crystal & symmetry & case & functional & remark & result \\
\hline
a free-standing (0001) film of 2 cation layers cut from hexagonal (P-3m1) La2O3 & - & indexed on a 3.9 × 3.9 × 6.1 Å cell, bare & one-shot HSE06 on r2SCAN+rVV10 orbitals and geometries & this method missed its lab check; the k-mesh can miss a band edge & ionisation energy (from the bulk band edge, mean of both faces) 6.76 eV \\
($\bar{1}$11)-oriented monoclinic HfO$_{2}$ after surface hydroxylation (2.3 × 10¹⁴ terminal and 2.3 × 10¹⁴ bridging OH groups/cm²) & - & Cl atom (bonded to Mo; one of 2 alike) of intact adsorbed MoOCl4, 0.76 nm⁻² coverage & r2SCAN ΔSCF on r2SCAN+rVV10 geometries & not checked against measurements; partly dissociated, with a bond stretched by over 18%; a bond of the surface opens; less sure, as electrons probably drifted into a level that the hole pulls down & core-level Cl 2p3/2 binding-energy shift (relative to Cl bonded to Mo in gaseous MoOCl4) -2.20 eV; final-state (screening) part of the Cl 2p3/2 shift (relative to Cl bonded to Mo in gaseous MoOCl4) -1.16 eV \\
clean (2×2)-reconstructed InAs(111)B surface & - & reaction H2S(g) → SH* + H* (dissociative adsorption) at two atoms of one trimer (bare As and bare As), surface cell area 1.92 nm² & ωB97M-V//r2SCAN+rVV10 & r2SCAN+rVV10 missed its lab check on barriers & activation barrier (from the adsorbed state) 2.04 eV; transition-state energy (relative to the separated reactants) 1.77 eV; overall barrier (largest rise from any state to a later one) 2.04 eV \\
H-covered 4H-SiC(0001) with bilayer steps, apart from the reacting sites & - & reaction F* + H* → HF(g) (recombinative desorption) at an atom of a step's edge and the lower terrace's nearest (C-F and Si-H), surface cell area 2.62 nm² & RPBE//r2SCAN+rVV10 & not checked against measurements & reaction energy (to the separated products) 1.64 eV; reaction energy (to the adsorbed products, before desorption) 1.59 eV; desorption energy of the gaseous product 0.05 eV \\
amorphous SiO$_{2}$ with 4.1 F atoms/nm² & - & O atom (in C4H12HfO4; bonded to C and Hf, and to Si of the surface) of reacted Hf(OMe)4 (split into C3H9HfO3 (on O) and CH3O (on Si)), 0.69 nm⁻² coverage & PBEsol ΔSCF on r2SCAN+rVV10 geometries & its lab check passed, but had no case like this; one small patch, and a learned potential made the glass; the surface is metastable, as it has a lower form; other products may be lower & core-level O 1s binding energy (from the vacuum level of the adsorbate-free surface, calibrated to one measured line) 538.87 eV; core-level O 1s binding-energy shift (relative to the substrate's own line) 0.09 eV \\
dissociative ionization channel Mn(allyl)(g) + e⁻ → Mn(g) + allyl⁺(g) + 2 e⁻ & - & - & B2GP-PLYP-D3(BJ)//ωB97X-D3(BJ) & not checked against measurements & thermochemical threshold energy at 0 K 8.93 eV \\
bare MgO(100) & - & reaction Mg(CF3COO)2* + 2 H* (on O) → Mg vacancy holding 2 H + Mg(CF3COO)2(g) at a top Mg atom (originally bonded to 5 O), 1.41 nm² cell & rev-vdW-DF2//r2SCAN+rVV10 & not checked against measurements; a state may be metastable & desorption energy of the etch product 3.04 eV \\
adsorbed acacH on Ru(10$\bar{1}$5) & - & Hacac: acetylacetone (enol) & r2SCAN+rVV10//rev-vdW-DF2 & the same calculation in rev-vdW-DF2 missed its lab check on binding energies & harmonic free energy of adsorption at 10 Pa (200 °C) -1.43 eV; harmonic free energy of adsorption at 10 Pa (300 °C) -1.13 eV; harmonic free energy of adsorption at 10 Pa (400 °C) -0.85 eV \\
bare TiSi$_{2}$ (C54) (001) & - & reaction Ru(cymene)(chd) → Ru(chd)* + cymene* (Ru(cymene)(chd) = (1,3-cyclohexadiene)(p-cymene)ruthenium), surface cell area 1.57 nm², p = 10 Pa & transition-state theory on r2SCAN+rVV10 & this method missed its lab check on sticking probabilities; a higher saddle may lie on the way; a lower path may exist; other bonds change too; the adsorbed molecule has a nearly broken bond; the saddle covers only part of the step; the saddle may be that of another motion; the slab has a lower form; with estimated vibrations & log10 of the prefactor of the reaction from the adsorbed state in s⁻¹ (250 °C) 13.1; log10 of the rate constant of the reaction from the adsorbed state in s⁻¹ (250 °C) 4.7 \\
bare W(110) surface & - & dicarbonyl(methylcyclopentadienyl)(nitrosyl)molybdenum adsorbed on a full inhibitor layer of acetylacetone (enol) (bound by Hacac → C5H7O2* + ½ H2; 2.7 per nm²), 1.48 nm² surface unit cell & transition-state theory on r2SCAN+rVV10 & not checked against measurements; with estimated vibrations & Arrhenius activation energy of molecular desorption (250 °C) 0.51 eV; log10 of the prefactor of molecular desorption in s⁻¹ (250 °C) 17.9; log10 of the rate constant of molecular desorption in s⁻¹ (150 °C) 11.8; log10 of the rate constant of molecular desorption in s⁻¹ (250 °C) 13.0 \\
In1 La1 Pt1 & P$\bar{6}$2m & geometry optimized at the r²SCAN level & r2SCAN & - & product ρλ of resistivity and mean free path (constant mean free path, along a) 23.7 ×10⁻¹⁶ Ω m²; product ρλ of resistivity and mean free path (constant mean free path, along c) 13.1 ×10⁻¹⁶ Ω m²; product ρλ of resistivity and mean free path (constant mean free path, from the conductivity's mean over directions) 18.7 ×10⁻¹⁶ Ω m² \\
beta-silicon nitride & P6$_{3}$/m & S$_{\mathrm{N}}$, N position 2c on the triad axis, defect charge +1, n$_{defect}$ = 1 × 10²⁰ cm⁻³, carrier–phonon scattering omitted, orientation-averaged & HSE06 (partly with r2SCAN force constants) + T-matrix and Boltzmann transport & the same calculation in r2SCAN missed its lab check on dopants that give free carriers; the defect's scattering is probably a little low; this method makes the pure crystal's conductivity far too high & lattice thermal conductivity at 200 K 190 W/(m K); lattice thermal conductivity at 400 K 91.8 W/(m K); lattice thermal conductivity at 600 K 61.4 W/(m K) \\
gaseous IF6 & - & name: iodine hexafluoride & ωB97X-D3(BJ) & - & I-F distance (center to ligand) 1.888 Å; smallest F-I-F angle 90 degrees; largest F-I-F angle 180 degrees \\
decomposition of chemisorbed or physisorbed CH$_{3}$NC(CH$_{3}$)NCH$_{2}$ to surface-bound CH$_{3}$NC(CH$_{3}$)NCH and H on Al/Co-terminated CoAl(110) & - & - & RPBE//rev-vdW-DF2 & not checked against measurements & reaction energy (each species adsorbed separately) -0.67 eV \\
the aqueous oxidation of the Si-Ge bond of SiH2(GeH3)-GeH3 (a cluster model of SiGe) by H2O2 with H3O⁺ & - & 3 further explicit waters, etchant at 1 mol/L, its parts already together, one-step oxidation & LC-ωPBE-D3(BJ)/SMD//B3LYP-D4 & this method missed its lab check; ωB97M-V's barriers for Ge and SiGe are far above those from measured etch rates & Gibbs energy barrier at 25 °C (largest rise from the reactants or any minimum reached first) 149.2 kJ/mol; log10 of the Eyring rate per bond in s⁻¹ (25 °C, 1 mol/L of preassociated etchant) -13.4 \\
Ni2ZnGe & Fm-3m & (001) top surface, current in that plane and perpendicular to [110], single crystal with fully diffuse surfaces & r2SCAN + a Boltzmann size-effect model & not checked against measurements; its bulk resistivity comes from a calculation that missed its lab check & thin-film resistivity at 295 K (5 nm thick) 24.8 μΩ cm; thin-film resistivity at 295 K (10 nm thick) 19.6 μΩ cm; thin-film resistivity at 295 K (20 nm thick) 16.8 μΩ cm \\